compound; space group; theory; resistivity–mean free path product along the worst axis [×10⁻¹⁶ Ω m²]
U2RuGa8; P4/mmm; r2SCAN; 40.4